First-principles data

We ran HSE06 hybrid DFT on rubidium bismuth plutonium selenide (Rb2BiPuSe4) [P2/m] and found that its computed smallest direct band-gap energy Eg,dir is 1.96 eV. When the V-Co-Pd-Pt compound VCoPdPt [I-4m2] is calculated with r2SCAN meta-GGA, the ε2^inter(0.5 eV) is 51, the ε2^inter(0.75 eV) is 58, the ε2^inter(1 eV) is 52, the ε2^inter(1.25 eV) is 54, the ε2^inter(1.5 eV) is 48 and the ε2^inter(2 eV) is 32. When titanium tantalum niobium carbide (TiTa2NbC4) [P2/m] is calculated with r2SCAN meta-GGA, the elastic constant C46 is 35.4 GPa. When sodium mercury rhodium fluoride (NaHgRhF6) [P-31c] is calculated with HSE06 hybrid DFT, the computed bandgap is 3.35 eV.